Calculated properties

We ran evGW0@PBEsol on BeAgAuGeS4 in I-4 and found that its calculated band gap is 1.4 eV.

We ran SevenNet-l3i5 (machine-learned potential) on PtCoO2 delafossite (at 5 GPa) and found that its volume is 10 Å³/atom.

When Mg3ZnSe3Te in Cm is calculated with MACE-MPA-0 (machine-learned potential), the formation energy is -1.0 eV/atom.

When La7Zn in Fm-3m is calculated with WC (remark: doubtful), the density of states within about 0.2 eV of the Fermi level is 1.124 states/eV per atom.